DFT results

According to r2SCAN, Ga₆ON₅ (space group P3m1) has a polarised reflectance contrast ΔR at 555 nm of 5 points.